Simulation summary

Compound  Symmetry  Case  Theory  Remark  Result
gaseous O2CH  -  name: the neutral radical of the formato ligand  binary-encounter-Bethe (BEB) theory on Hartree-Fock orbitals with an ωB97M-V threshold  not checked against measurements; its ionization threshold is unsure  total electron ionization cross section at 12 eV 0.00500 Å²; total electron ionization cross section at 15 eV 0.218 Å²; total electron ionization cross section at 20 eV 0.770 Å²; total electron ionization cross section at 30 eV 2.11 Å²; total electron ionization cross section at 50 eV 3.56 Å²; total electron ionization cross section at 70 eV 4.13 Å²
monoclinic HZO  Pc  substitutional Co impurity at the Hf site (Co_Hf), M_tot = 4 μ_B at q = -1, M_tot = 3 μ_B at q = -2  HSE06  a real capture probably passes through an excited state; the host also self-traps holes; such barriers missed their lab check, and real ones can be far lower  ΔE_b for hole capture, q = -2 (classical, from potential energy curves along the configuration coordinate) 0.36 eV; Marcus hole-capture barrier, q = -2 0.19 eV
fragmentation of a free BCl molecule into B⁺ + Cl⁻ by inelastic electron scattering  -  -  B2GP-PLYP-D3(BJ)//ωB97X-D3(BJ)  not checked against measurements  0 K thermochemical limit for the reaction 10.09 eV
gaseous HfOCl⁻  -  singlet, anion of: chlorooxohafnium  ωB97X-D3(BJ)  -  zero-point energy 0.083 eV
dissociation step *HCOOH → *HCO + *OH on F/Ir(111) with 11.6 F atoms per nm² already on the surface  -  lateral cell area: 1.03 nm²  harmonic transition-state theory on RPBE//rev-vdW-DF2  -  base-10 logarithm of the forward reaction rate constant in s⁻¹ at 200 °C 1.8; base-10 logarithm of the forward reaction rate constant in s⁻¹ at 300 °C 3.6; base-10 logarithm of the forward reaction rate constant in s⁻¹ at 400 °C 4.9; log10 of the reverse rate coefficient in s⁻¹ per surface site at 300 °C, for unit coverages of the reacting species 9.3
loss of one H atom from adsorbed SiHCl to the Mo(321) surface, leaving SiCl* and H*  -  -  r2SCAN+rVV10//rev-vdW-DF2  the same calculation in rev-vdW-DF2 missed its lab check  reaction barrier measured from the adsorbed reactant 0.04 eV
amorphous Ga-Zn oxide (Ga:Zn = 1:1)  -  13 O atoms (those within 4 Å of the defect) at interstitial H (charge -1; as H on metal; nearest metals Zn at 1.6 Å, Ga at 2.2 Å, Ga at 2.4 Å, Ga at 2.9 Å and Ga at 3.0 Å)  r2SCAN  not checked against measurements; a learned potential made the glass; usually not the lowest form at this charge; without the cell's charged background, about 0.2 eV higher per unit of positive charge  mean O 1s binding energy shift in the initial-state approximation, relative to the same atoms without the defect -0.06 eV
amorphous indium gallium zinc oxide with an atomic ratio of In:Ga:Zn = 1:2:1  -  In atom (bonded to 5 O; to 6 O without the defect; 2.55 Å from the defect) at an O vacancy holding one H (charge -1; as H on metal; the missing O was bonded to 3 In and 1 Ga; nearest metals Ga at 2.3 Å, In at 2.3 Å, In at 2.4 Å, In at 2.5 Å and Zn at 3.1 Å)  r2SCAN  such values missed their lab check, which had only other elements; a learned potential made the glass; it may ionize in a larger cell; metals trap two of the electrons, and in HSE06 such forms are almost never as stable as charge +1; includes a lasting rearrangement of the glass  C_Q (e²qQ/h) of ¹¹⁵In 161 MHz; electric field gradient asymmetry parameter 0.77
Si-substituted In2O3 (Ia-3, 6.25% of the In sublattice, dopant concentration 1.9×10²¹ cm⁻³)  -  neutral impurity under periodic boundary conditions, site surrounded by 6 O, site-symmetry group -3, cell held at the undoped r2SCAN lattice, without spin-orbit coupling  r2SCAN  the same calculation in HSE06 missed its lab check; another form is close in energy, and other methods may prefer it  Burstein–Moss shift ΔE_BM (undoped host, rigid bands, same electron concentration) 1.716 eV; optical mass for the same number of electrons added to the frozen bands of the undoped host 0.463 m₀; bare plasma energy for the same number of electrons in the rigid bands of the undoped host 2.38 eV
Ru(0001) (clean surface)  -  reaction Hf(NMe2)4 → Hf(NMe2)3* + NMe2* (Hf(NMe2)4 = tetrakis(dimethylamido)hafnium), A = 1.01 nm², P = 10 Pa  transition-state theory on optB88-vdW//r2SCAN+rVV10  r2SCAN+rVV10 missed its lab check on sticking probabilities; crowded by its periodic images; the product can fall back, so it assumes a further step that takes 1 s; with estimated vibrations  log10 of the net turnover frequency in s⁻¹ at 150 °C, neglecting competing reactions 1.1; log10 of the net turnover frequency in s⁻¹ at 250 °C, neglecting competing reactions 0.8; log10 of the net turnover frequency in s⁻¹ at 350 °C, neglecting competing reactions 0.7; log10 of the net turnover frequency in s⁻¹ at 450 °C, neglecting competing reactions 0.6
HF adsorbed on clean cubic TaN(100) (distorted)  -  coverage 0.65 per nm², reacted: split into F (on Ta) and H (on Ta), 1 F-H bond opened  r2SCAN+rVV10  the thin slab distorts; the surface is metastable, as it has a lower form  E_c^nl contribution to E_ads -0.08 eV
F⁻ production by DEA to gas-phase SiOFBr with SiOBr as the neutral fragment  -  -  B2GP-PLYP-D3(BJ)//ωB97X-D3(BJ)  not checked against measurements  0 K thermochemical limit for the reaction 2.64 eV